Simulation summary

Calculations on the gas-phase ligand exchange Sn(N(CH3)2)4 + Zn(C2H5)2 → Sn(N(CH3)2)3(C2H5) + Zn(N(CH3)2)(C2H5) with ωB97M-V//ωB97X-D3(BJ) (remark: not checked against measurements) yield a ΔH‡(298 K) relative to separated reactants on the singlet surface of -15.8 kJ mol⁻¹.
With r2SCAN-D4//ωB97X-D3(BJ), we obtain for the gas-phase insertion reaction of SiF2 with GeH4 giving GeH3SiHF2 (remark: the same calculation in ωB97M-V missed its lab check on activation energies) a ΔH‡(298 K) relative to separated reactants on the singlet surface of 101.7 kJ mol⁻¹.
Calculations on the gas-phase protolysis Al(CH3)2F + HF → Al(CH3)F2 + CH4 with CCSD(T)//ωB97X-D3(BJ) (remark: the same calculation in ωB97M-V missed its lab check on activation energies) yield a ΔH‡(298 K) relative to separated reactants on the singlet surface of -20.5 kJ mol⁻¹.
With PW6B95-D3(BJ)//ωB97X-D3(BJ), we obtain for the vapor-phase conversion of RhCl(CO) into RhHClF(CO) via HF oxidative addition (remark: the same calculation in ωB97M-V missed its lab check on activation energies) an enthalpy of activation at 298 K (triplet pathway, from separated reactants) of 147.0 kJ mol⁻¹.
With ωB97M-V//ωB97X-D3(BJ), we obtain for the gas-phase ligand exchange Ru(Me-amd)2(CO)2 + SiH(CH3)3 → RuH(Me-amd)(CO)2 + Si(CH3)3(N(C(CH3)(NCH3))(CH3)) (Me-amd: N,N'-dimethylacetamidinate) (remark: not checked against measurements; part of the path wasn't followed, so the barrier may be higher) a ΔH‡(298 K) relative to separated reactants on the singlet surface of 73.8 kJ mol⁻¹.
With PBE0-D3(BJ)//ωB97X-D3(BJ), we obtain for gas-phase ligand exchange between SiF4 and SiH2Cl2 to form SiHF3 and SiHCl2F (remark: not checked against measurements) a ΔH‡(298 K) relative to separated reactants on the singlet surface of 162.1 kJ mol⁻¹.
Calculations on the gas-phase abstraction MoH2(EtCp)2 + CH3 → MoH2(cyclo[C(CHCH3)CHCHCHCH])(EtCp) + CH4 with PW6B95-D3(BJ)//ωB97X-D3(BJ) (remark: the same calculation in ωB97M-V missed its lab check on activation energies) yield a ΔH‡(298 K) relative to separated reactants on the doublet surface of 26.9 kJ mol⁻¹.
With ωB97M-V//ωB97X-D3(BJ), we obtain for the gas-phase abstraction MoO2(acac)2 + CH3 → MoO2(CH3C(O)CHC(CH2)O)(acac) + CH4 (acac: acetylacetonate) (remark: this method missed its lab check on activation energies) a ΔH‡(298 K) relative to separated reactants on the doublet surface of 34.8 kJ mol⁻¹.
Calculations on the gas-phase protolysis TaH2Cp2I + HI → TaHCp2I2 + H2 with ωB97M-V//ωB97X-D3(BJ) (remark: this method missed its lab check on activation energies) yield a ΔH‡(298 K) relative to separated reactants on the singlet surface of 28.8 kJ mol⁻¹.
Calculations on the gas-phase protolysis Mo(CH2CHCH2)Cp(CO)2 + HN(CH3)2 → Mo(N(CH3)2)Cp(CO)2 + CH3CHCH2 with ωB97M-V//ωB97X-D3(BJ) (remark: this method missed its lab check on activation energies) yield a ΔH‡(298 K) relative to separated reactants on the singlet surface of 109.1 kJ mol⁻¹.
Calculations on the gas-phase abstraction Ta((CH3)3CN)(N(CH3)2)3 + CH3 → Ta(CH3C(CH2)(CH3)N)(N(CH3)2)3 + CH4 with PW6B95-D3(BJ)//ωB97X-D3(BJ) (remark: the same calculation in ωB97M-V missed its lab check on activation energies) yield a ΔH‡(298 K) relative to separated reactants on the doublet surface of 44.3 kJ mol⁻¹.
Calculations on the gas-phase protolysis Rh(EtCp)(CO)2 + HBr → RhBr(CO)2 + EtCpH (EtCpH: 1-ethylcyclopentadiene) with ωB97M-V//ωB97X-D3(BJ) (remark: this method missed its lab check on activation energies; the saddle lies below the separated products) yield a ΔH‡(298 K) relative to separated reactants on the singlet surface of 80.7 kJ mol⁻¹.
Calculations on the gas-phase reaction between MoCl4 and SiCl3 yielding MoCl3 and SiCl4 by abstraction with PW6B95-D3(BJ)//ωB97X-D3(BJ) (remark: the same calculation in ωB97M-V missed its lab check on activation energies) yield a ΔH‡(298 K) from separated reactants on the quartet surface of -21.1 kJ mol⁻¹.
Calculations on gas-phase ligand exchange between WBr5 and SiCl4 to form WBr4Cl and SiBrCl3 with r2SCAN-D4//ωB97X-D3(BJ) (remark: not checked against measurements; strong spin-orbit coupling is left out) yield a ΔH‡(298 K) relative to separated reactants on the doublet surface of 87.4 kJ mol⁻¹.
Calculations on the gas-phase protolysis VOCl3 + N2H4 → VO(NH2NH)Cl2 + HCl with PW6B95-D3(BJ)//ωB97X-D3(BJ) (remark: the same calculation in ωB97M-V missed its lab check on activation energies) yield a ΔH‡(298 K) relative to separated reactants on the singlet surface of -14.4 kJ mol⁻¹.
With r2SCAN-D4//ωB97X-D3(BJ), we obtain for gas-phase ligand exchange between NbF5 and GeH4 to form NbHF4 and GeH3F (remark: not checked against measurements; the saddle lies below the separated products) a ΔH‡(298 K) relative to separated reactants on the singlet surface of 100.5 kJ mol⁻¹.
With r2SCAN-D4//ωB97X-D3(BJ), we obtain for the gas-phase protolysis Rh(C2H4)2Cp + CH3SH → Rh(C2H4)2(CH3S) + CpH (remark: the same calculation in ωB97M-V missed its lab check on activation energies; the saddle lies below the separated products; part of the path wasn't followed, so the barrier may be higher) a ΔH‡(298 K) relative to separated reactants on the singlet surface of 74.6 kJ mol⁻¹.
With PW6B95-D3(BJ)//ωB97X-D3(BJ), we obtain for the vapor-phase conversion of IrH(PF3)3 into IrH(C2H5)I(PF3)3 via CH3CH2I oxidative addition (remark: the same calculation in ωB97M-V missed its lab check on activation energies; backside and radical paths weren't searched) a ΔH‡(298 K) relative to separated reactants on the singlet surface of 60.7 kJ mol⁻¹.
Calculations on the gas-phase abstraction Rh(EtCp)(CO)2 + NH2 → Rh(cyclo[C(CH2CH2)CHCHCHCH])(CO)2 + NH3 with r2SCAN-D4//ωB97X-D3(BJ) (remark: the same calculation in ωB97M-V missed its lab check on activation energies) yield a ΔH‡(298 K) relative to separated reactants on the doublet surface of 8.9 kJ mol⁻¹.
With PBE0-D3(BJ)//ωB97X-D3(BJ), we obtain for gas-phase ligand exchange between HfHF3 and SiH4 to form HfH2F2 and SiH3F (remark: not checked against measurements; the saddle lies below the separated products) a ΔH‡(298 K) relative to separated reactants on the singlet surface of 91.7 kJ mol⁻¹.
With CCSD(T)//ωB97X-D3(BJ), we obtain for the gas-phase reaction Ta(NH2)3I2 + NH3 → Ta(NH2)4I + HI (remark: the same calculation in ωB97M-V missed its lab check on activation energies; the saddle lies below the separated products; its basis overbinds saddles with such heavy atoms, so the barrier is probably too low) a ΔH‡(298 K) relative to separated reactants on the singlet surface of 29.1 kJ mol⁻¹.
Calculations on Zr(N(CH3)2)4 + H → Zr(CH3NCH2)(N(CH3)2)3 + H2 in the gas phase with PBE0-D3(BJ)//ωB97X-D3(BJ) (remark: the same calculation in ωB97M-V missed its lab check on activation energies) yield a ΔH‡(298 K) relative to separated reactants on the doublet surface of -5.2 kJ mol⁻¹.
With PBE0-D3(BJ)//ωB97X-D3(BJ), we obtain for the gas-phase reaction between SiCl4 and GeH3 yielding SiCl3 and GeH3Cl by abstraction (remark: the same calculation in ωB97M-V missed its lab check on activation energies) a ΔH‡(298 K) relative to separated reactants on the doublet surface of 63.5 kJ mol⁻¹.
With PBE0-D3(BJ)//ωB97X-D3(BJ), we obtain for the gas-phase protolysis Rh(C2H4)2(acac) + PH3 → Rh(C2H4)2(PH2) + Hacac (Hacac: acetylacetone (enol), acac: acetylacetonate) (remark: the same calculation in ωB97M-V missed its lab check on activation energies; the saddle lies below the separated products) a ΔH‡(298 K) relative to separated reactants on the singlet surface of 58.1 kJ mol⁻¹.